| Compound | Space group | Case | Functional | Remark | Result |
|---|---|---|---|---|---|
| amorphous InGaZnO4 | - | H atom (of a hydroxyl; nearest O at 0.983 and 1.80 Å; its O has Ga at 1.96 Å (which has 4 O), Zn at 2.03 Å (4 O), In at 2.48 Å (5 O)) at interstitial H (charge -1; as a hydroxyl; nearest metals Zn at 2.3 Å, Ga at 2.4 Å, Zn at 2.6 Å, Ga at 2.7 Å and Zn at 2.7 Å) | r²SCAN | such values missed their lab check, which had only other elements; a learned potential made the glass; the structure isn't a minimum in HSE06; it may ionize in a larger cell; metals trap two of the electrons, and in HSE06 such forms are almost never as stable as charge +1; includes a lasting rearrangement of the glass | ²H quadrupole coupling constant C_Q 0.234 MHz; quadrupole asymmetry parameter η 0.02 |
| isolated neutral Cr–Fe diatomic system | - | for the lowest-energy unrestricted determinant found | scalar-relativistic r2SCAN | spin-contaminated, so the true ground state's may differ | number of unpaired electrons (nα − nβ) at r = 0.25 Å 0.00; number of unpaired electrons (nα − nβ) at r = 0.3 Å 0.00; number of unpaired electrons (nα − nβ) at r = 1.6 Å 2; number of unpaired electrons (nα − nβ) at r = 1.8 Å 2; number of unpaired electrons (nα − nβ) at r = 2 Å 2 |
| Ti-doped antipolar orthorhombic Pbca Hf₀.₅Zr₀.₅O₂ with 6.25% of the cation sites occupied by Ti | - | fully relaxed, single Hf₁₅Zr₁₅Ti₂O₆₄ SQS | r2SCAN+rVV10 | - | effective coordination number of O 3.4; mean interatomic distance from O to its bonded neighbors 2.129 angstrom |
| reaction Rh(CH2CHCHCH2)(Cp)* + H* → Rh(CH2CHCHCH2)* + CpH* on Rh(211) | - | - | RPBE//rev-vdW-DF2 | the path may rise further; only an estimate, as no saddle converged | transition-state energy relative to the separately adsorbed reactants 1.76 eV |
| aluminium nitride | - | N vacancy complexed with Si incorporated on the Al sublattice, ground-state configuration in each charge state | HSE06 | its two charges lie on unlike sites or axes; not checked against measurements | E(+1/0) - E_VBM 3.74 eV; pressure dependence of the (+1/0) level above EV, d(ET − EV)/dP 2 meV/GPa; shift per unit pressure of the (+1/0) trap depth measured from the conduction band edge, EC − ET 42 meV/GPa |
| gaseous AlHCl2 | - | - | PBE0-D3(BJ) | - | Al-H bond length (central atom to ligand) 1.561 angstrom; Al-Cl bond length (central atom to ligand) 2.081 angstrom; IAO atomic charge at the Al centre 0.96 e; QTAIM atomic charge q(Al) at the central atom 2.33 e |
| the gas-phase dissociative ionization e⁻ + RuCpMe(CO) → RuMe(CO)⁺ + Cp + 2 e⁻ | - | - | B2GP-PLYP-D3(BJ)//ωB97X-D3(BJ) | not checked against measurements | minimum energy thermochemically required for the reaction at 0 K 11.66 eV |
| NbN | P-6m2 | Al migration by the vacancy mechanism, on N's site, paired with a vacancy of N | PBEsol on r2SCAN geometries | not checked against measurements; an upper bound; activation energies built on it missed their lab check | migration energy in the (001) plane 3.12 eV; upper bound on the migration barrier for three-dimensional diffusion 5.32 eV; E_saddle,max (solute hops) − E_min (solute–vacancy pair) 0.85 eV |
| beryllium-doped ZrO₂, monoclinic P21/c polymorph, 3.12% cation-site substitution, 1.56% of O sites vacant as compensation | - | fully relaxed, single Zr₃₁BeO₆₃ SQS | HSE06 | not checked against measurements | mean high-frequency relative permittivity 4.44 |
| 2H-molybdenum(IV) selenide | P6₃/mmc, no. 194 | P incorporated on the Mo sublattice | r2SCAN+rVV10 | - | number of unpaired electrons in the 0 charge state 1; number of unpaired electrons in the -1 charge state 0.0; μ_P in the PAW sphere at defect charge state q = 0 0.01 μ_B |
| bare TiN(100) | - | C atom (bonded to O and W; one of 5 alike) of intact adsorbed W(CO)6, coverage 0.86 per nm² | PBEsol ΔSCF on r2SCAN+rVV10 geometries | its lab check passed, but had no case like this; a charge-transfer final state, so the main line may lie higher | C 1s core-level binding energy relative to EF (calibrated against one experimental peak) 286.52 eV |
| RuAl | Pm-3m | in biaxial tension in (100), equal strains in the plane, free along its normal | r²SCAN | run without spin, though a magnetic state lies lower at the highest stress | strain energy Es at biaxial strain ε = 0.8% 1.8 meV atom⁻¹; strain energy Es at biaxial strain ε = 2% 11.2 meV atom⁻¹; strain energy Es at biaxial strain ε = 4% 43.7 meV atom⁻¹; strain energy Es at biaxial strain ε = 6% 96.1 meV atom⁻¹; strain energy Es at biaxial strain ε = 8% 166.4 meV atom⁻¹; strain energy Es at biaxial strain ε = 10% 252.4 meV atom⁻¹ |